compound, case, functional, lowest Wiberg bond order from Sb to the ligand's phenolic O, highest Wiberg bond order from Sb to the ligand's phenolic O, Wiberg bond index (WBI) between Sb and the hydroxo ligand, Wiberg bond index between antimony and the aqua ligand
aqueous-phase [Sb(C6H4O2)(OH)(H2O)], "seesaw, singlet, ligand bound by 2 phenolic O; ligand, in any protonation state: catecholate", ωB97M-V/SMD//B3LYP-D4 with no outer waters, 0.57, 0.61, 0.70, 0.18